crystal & symmetry & system & functional & remark & result & measured \\
\hline
Ti2PtS4Se2 & C2/m & - & HSE06+D3(BJ) & - & computed band gap 0.58 eV & - \\
InAlPAs & Pmm2, No. 25 & +2% equibiaxial strain in (001) & DFT-HSE06 & - & computed lowest direct bandgap 1.819 eV & - \\
A15 V3Sn & - & under uniaxial strain of -1.5% in the [110] direction & PBEsol+DMFT & - & largest persistent d-electron local moment in the paramagnet 0.401 μ_B; instantaneous d-shell moment (maximum over sites) 1.962 μ_B; ratio of the quasiparticle effective mass to the band mass 1.422 & - \\
BaAgInSn2 & Imm2 & - & DFT-PBEsol & - & K0 51 GPa & - \\
ScHf4N4 & I4/m, No. 87 & - & DFT-r2SCAN & - & volume 12.9 Å³ per atom & - \\
RuRh3 & Cmmm & - & DFT-HSE06 & - & shear sound speed (polycrystalline) 3.950 km s⁻¹; Debye temperature from elastic constants 548.8 K & Rh0.75Ru0.25 (alloy, Fm-3m): Debye temperature = 396.9 K (calorimetric, from 1.4 to 4.2 K data, low-temperature specific heat) \\
KIrTe2 & P-3m1, No. 164 & - & DFT-PBEsol & doubtful & average electronic part of the relative permittivity 12.75; mean κ_lat (T = 300 K) 6.228 W/mK; in-plane (⊥ c) lattice thermal conductivity at 300 K 8.571 W/mK; c-axis κ_lat at 300 K 1.543 W/mK; isotopically pure lattice thermal conductivity κ_pure at 300 K, averaged over x, y and z 6.355 W/mK; n∞ (orientational average) 3.570 & - \\
In3AlSbP3 & Pmm2, No. 25 & - & DFT-PBEsol & - & frequency of the lowest Γ-point optical mode (negative values denote imaginary frequencies) 58.96 cm^-1 & - \\